compound	case	method	remark	net Ru GPC at 400 °C [atoms/nm²]
thermal ALD of Ru on Ru(0001) from RuH2(PF3)4, then N2H4	doses: 10 Pa for 2 s then 100 Pa for 10 s, with 5 s purges	a mean-field microkinetic model on r2SCAN+rVV10//rev-vdW-DF2 (worse than guessing on published processes)	this model missed its lab check; unlimited, CVD-like growth from an endless supply of gas; the precursor alone deposits more if its residues can form a compound; not yet steady	0.31